Simulation summary

When Ni3C (P6322) (+0.75% biaxial strain in the (10-10) plane) is calculated with PET-MAD-S 1.6 (machine-learned potential), the volume is 9.6 Å³ per atom.